Simulation summary

Crystal, System, Method, Remark, Bond length Ru-H [Å], Shortest bond length Ru-Ru [Å], Longest bond length Ru-Ru [Å], Bond length Ru-Si (to the adsorbate) [Å]
Ru(0001) surface with a 1/4 ML p(2×2) oxygen adlayer in hcp hollow sites, "surface Ru atom (bonded to H and 9 Ru, and to Si of the adsorbate; 1.1 Å below the adsorbate-free surface's top heavy atom) beside reacted SiH2(NEt2)2 (split into C8H20N2Si (on O and Ru) and 2 × H (on Ru)), areal coverage of 0.57 per square nanometer", r2SCAN+rVV10, other products may be lower, 1.66, 2.62, 2.79, 2.57